DFT results

ωB97M-V/SMD//B3LYP-D4 gives Ge-Si bond oxidation in an aqueous medium with HO2⁻ as the oxidant (SiGe represented by a GeH3-SiH3 cluster) (3 additional explicit water molecules, 1 M etchant, stepwise oxidation) (remark: this method missed its lab check; the change with temperature is unreliable; ωB97M-V's barriers for Ge and SiGe are far above those from measured etch rates) an activation free energy at 80 °C (largest rise from the reactants or any earlier minimum) of 55.3 kJ mol⁻¹ and a log₁₀(k_TST/s⁻¹) per bond (80 °C, [etchant] = 1 M) of 4.7.